DFT results

Compound; System; Method; Remark; ¹¹⁵In NMR quadrupolar coupling parameter C_Q [MHz]
amorphous InGaZnO4 of low density (4.75 g/cm³); "In atom (bonded to 5 O; to 6 O without the defect; 3.00 Å from the defect) at interstitial H (charge -1; as a hydroxyl; nearest metals Ga at 2.4 Å, Zn at 2.5 Å, In at 2.5 Å, Zn at 3.0 Å and In at 3.0 Å)"; HSE06 on r²SCAN geometries; "such values missed their lab check, which had only other elements; a learned potential made the glass; it may ionize in a larger cell; metals trap two of the electrons, and in HSE06 such forms are almost never as stable as charge +1"; -372